GFN1-xTB (tight binding) gives Ti3HfO8 [P2/m] (+2.4% biaxial strain parallel to (001)) a strain energy of 8.225 meV/atom and a mean biaxial stress (tension positive) of 5.543 GPa.
GGA-PBEsol predicts that ZrVTi2Ge2Si6 [C2] (on the lattice of HfZrTi2Ge2Si6) (remark: doubtful: the average over energy may be far from the value at the Fermi level itself, and can even change the other way) has an electronic DOS in a window of about ±0.4 eV centered on the Fermi energy of 0.344 states/eV per atom.